Formula, Symmetry, System, Functional, Remark, Magnetic moment per atom [Bohr magnetons per atom]
rock-salt chromium nitride, Fm-3m, -, DFT-PBE, not the ground state, 1.3
Fe6NiO8, P-1, -, PBE+U, -, 0.0
CuNi2P2O8, P21/c, -, PBE+U, -, 0.2
MnRuCo2Pb2, P-3m1, "+1.5% uniaxial strain along [1-100], other dimensions held", DFT-r2SCAN, -, 1.1